DFT results

At the SG4 level, Ir3Pt [P4/mmm, tetragonal] shows an average DOS within approximately ±0.2 eV of the Fermi level of 1.043 states/eV per atom and a mean Fermi speed of 4.989 10⁵ m/s.
At the DFT-HSE06 level, Cd substituting for In (11-fold site) in Sc3Ni2In4 [P-6] (1 in 12) shows an average DOS within approximately ±0.4 eV of the Fermi level of 0.286 states/eV per atom.
At the r2SCAN+SOC level, Y3Sc3IrTe2 [P31m] shows an average DOS within approximately ±0.4 eV of the Fermi level of 0.911 states/eV per atom.
According to DFT-r2SCAN, a Zr2Ti3Ge4(010) slab [P21/c, monoclinic] (10.3 Å thick film) has a surface formation energy of 2.17 J/m2.